Calculations on C8H17NO8 [#2] with r2SCAN+rVV10 yield an energy separation ΔE to the next valence band of 0.00 eV.
With r2SCAN meta-GGA, we obtain for Cu3SiS4 [#121] a reflectance at 450 nm of 19 %, a reflectance at 550 nm of 15 %, a reflectance at 633 nm of 11 % and a reflectance at 650 nm of 10 %.
With r2SCAN+rVV10, we obtain for Ag2PS5 [#8] a L* of 52, a CIE 1976 a* coordinate of -2, a b* (CIELAB color) of 3 and a metric chroma C*ab of 3.
With r2SCAN+rVV10 shifted to the HSE06 gap, we obtain for Er2H2I3Cl [#156] (remark: 4f levels left out) a photon energy hν at the 1 per micron onset of direct absorption of 4.19 eV, a theoretical energy difference ΔE (absorption onset minus band gap) of 0.22 eV, a photon energy hν at the 10 per micron onset of direct absorption of 4.39 eV, a 589 nm absorption coefficient due to k-conserving transitions of 0.00 per μm and a theoretical maximum power conversion efficiency of a 0.5 μm thick solar cell from direct absorption of 0.0 %.
With r2SCAN+U+rVV10, we obtain for manganese gold bromide (Mn2AuBr8) [#12] a shortest Au–Br distance of 2.45 Å and a shortest Mn–Br distance of 2.48 Å.
With r2SCAN+rVV10, we obtain for Cm2Sb [#139] an ε2^inter(3 eV) of 12 and an ε2^inter(5 eV) of 9.0.
Calculations on Pd4Cu5Au2 [C2/m] with r2SCAN meta-GGA yield a real permittivity ε′ at 633 nm of -9.3 and an ε″(633 nm) of 17.
With r2SCAN meta-GGA, we obtain for Pd2AuAl2 [P4/mbm] a K0 of 154 GPa.
With r2SCAN+rVV10 shifted to the HSE06 gap, we obtain for Cs2Mo2O7 [C2/m] a refractive index at 589 nm for light polarized at 3° to a of 1.74, a refractive index along the b axis at 589 nm of 1.85 and a refractive index n for 589 nm light polarised almost normal to the a–b plane of 1.86.
Calculations on LuCo3 [R-3m] with r2SCAN meta-GGA yield a Js of 0.88 T and a Fermi-level spin polarization of -63 %.
With r2SCAN meta-GGA, we obtain for PdGeSb [P21/c] a theoretical band gap with SOC of 0.00 eV.
With r2SCAN meta-GGA, we obtain for Pt8Au intermetallic [#71] an average Bader charge of Pt of -0.01 e and an average Bader charge of Au of 0.05 e.
Calculations on PdCu2Zn5 intermetallic [#139] with r2SCAN meta-GGA yield a L* of 83, a CIE 1976 a* coordinate of 3, a b* (CIELAB color) of 7 and a metric chroma C*ab of 8.
Calculations on rubidium sodium thallium arsenide (Rb2NaTlAs2) [#72] with r2SCAN+rVV10 yield an arsenic 4s band centre (filled states only, valence band top at zero) of -9.55 eV, an As 4p PDOS per atom integrated over occupied states of 4.2 and an arsenic 4p band centre (filled states only, valence band top at zero) of -1.26 eV.
Calculations on C8H5F3O2 [#14] with r2SCAN+rVV10 shifted to the HSE06 gap yield a n(0) of 1.71, an electronic dielectric constant of 2.92, a n at 589 nm of 1.75, a double refraction at long wavelengths of 0.219, a birefringence (λ = 589 nm) of 0.250 and a Vd of 21.
With r2SCAN meta-GGA, we obtain for Li2InNpO6 [R3] a Np 5f PDOS per atom integrated over occupied states of 3.5, a neptunium 5f band centre (filled states only, valence band top at zero) of -2.09 eV, an O 2p PDOS per atom integrated over occupied states of 4.7 and an oxygen 2p band centre (filled states only, valence band top at zero) of -2.10 eV.
With r2SCAN meta-GGA, we obtain for LaAuSn [P63mc] a shortest Au–Sn distance of 2.81 Å and a shortest La–Au distance of 3.20 Å.
With HSE06 hybrid DFT, we obtain for barium calcium iridium oxide (Ba3CaIr2O9) [#164] a theoretical energy gap of 0.00 eV.
Calculations on LaMgIn5 intermetallic [#123] with r2SCAN meta-GGA yield an abs. cross section per particle volume (small sphere in water, 400–700 nm) of 17 μm²/μm³ and an abs. cross section per particle volume (small sphere in water, 700–1350 nm) of 2.8 μm²/μm³.
Calculations on cesium manganese fluoride (Cs3MnF7) [#127] with r2SCAN+U yield a 300 K effective density of valence-band states NV of 1.6e+21 cm⁻³, a VB1–VB2 splitting in the spin channel of the VBM of 0.00 eV and an energy separation between the spin-up and spin-down valence-band maxima of 0.00 eV.
With r2SCAN meta-GGA, we obtain for Ca3NS [#15] an average Bader charge of Ca of 1.32 e, an average Bader charge of N of -2.09 e and an average Bader charge of S of -1.57 e.
With r2SCAN shifted to the HSE06 gap, we obtain for BaMgSiS4 [#11] a refractive index along the b axis at 589 nm of 2.23, a refractive index at 589 nm for light polarized at 8° to a of 2.24 and a refractive index n for 589 nm light polarised almost normal to the a–b plane of 2.29.
Calculations on Li7SbO6 [#1] with r2SCAN meta-GGA yield a me* of 0.69 m₀.
With r2SCAN meta-GGA, we obtain for MnRhIrGa [F-43m] a L* of 76, a CIE 1976 a* coordinate of 0.00, a b* (CIELAB color) of 1 and a metric chroma C*ab of 1.